Calculated properties

layered hexagonal (held flat) BeO with Zn on 16.7% of the cation sites, stress-free, one quasi-random Be40Zn8O48 cell by r²SCAN+rVV10 => effective coordination number of Be 3.0, mean bond length of Be 1.567 Å, effective coordination number of Zn 3.2, mean bond length of Zn 1.865 Å, effective coordination number of O 2.7, mean bond length of O 1.576 Å